Calculated properties

Compound	Symmetry	Case	Functional	Result
SnMnBr4	C2/m	-	r²SCAN+U+rVV10	nearest-neighbour Mn–Br distance 2.69 Å; nearest-neighbour Sn–Br distance 2.96 Å
orthorhombic perovskite ScLaO3	-	Mg dopant on a La site (MgLa)	r²SCAN with HSE06 band edges	300 K emission peak width (FWHM) for capture of a CBM electron by the 0 charge state 0.62 eV
C14H18O12S2Zn	P-1	(021) surface, terminated by H (out of C2HO3), with H (out of 3 H), O, 3 H, 2 H (out of 3 H), C2O3 (out of C2HO3) and C2HO beneath	r²SCAN+rVV10	average surface stress (f_xx + f_yy)/2 (positive in tension) 0.3 N/m
Al2Np	Fd-3m	(111) surface, Np-terminated, with Al beneath and, on the other side, terminated by 3 Al, with Np beneath	r²SCAN	mean specific surface energy 1.36 J m-2; mean tensile surface stress τ (in-plane average) 1.1 N/m
MgCa2As2	Cmc2_1	Nd dopant on a Ca site (NdCa), 4a site at x = 0, y = 0.2, z = 0.34, growth conditions giving the lowest defect formation energy	r²SCAN+rVV10 with HSE06 band edges	ΔE_f(q = +1) with the Fermi energy at the VBM -0.67 eV; ΔE_f(q = 0) with the Fermi energy at the VBM 1.19 eV; ΔE_f(q = -1) with the Fermi energy at the VBM 3.42 eV; ΔE_f(q = -2) with the Fermi energy at the VBM 5.67 eV
MoP2	Cmc2_1	(021) surface, P-terminated, with P and Mo beneath	r²SCAN	WF 5.24 eV
Ag0.75Cu1.25CdGeS4	Pmn2_1	statistically disordered mixed crystal	r²SCAN	average Ag–S bond length 2.52 Å; average Cu–S bond length 2.31 Å
NbCaO4	P-1	(100) surface, O-terminated, with O and Ca beneath, from the bulk band edges	r²SCAN	EA 3.51 eV